Q: What does HSE06+BSE give for Cs2F6Pb [P-3m1]?
A: The Eb (lowest direct exciton) is 2.946 eV, the energy of the first bright exciton is 3.562 eV and the BSE refractive index at 589 nm is 1.627.